MACE-MPA-0+D3(BJ) (machine-learned potential) predicts that AcZn2VN4 (space group I-42m, no. 121) ([001] axis strained by +2%, remaining dimensions unchanged) has a uniaxial stress (+ tensile, − compressive) of 2.794 GPa. WC predicts that L12 Au3Cu (under uniaxial strain of -4.5% in the [111] direction) has a uniaxial stress (+ tensile, − compressive) of -6.104 GPa. r2SCAN gives Ba2WO5 (space group Pnma, no. 62) ([100] axis strained by +3.6%, remaining dimensions unchanged) a uniaxial stress (+ tensile, − compressive) of 3.622 GPa. HSE06+D3 gives Cu2TeBr6 (space group R-3, no. 148) (under uniaxial strain of -2.4% in the [1-100] direction) (remark: doubtful: the cell may not be fully relaxed) a uniaxial stress (+ tensile, − compressive) of -0.573 GPa.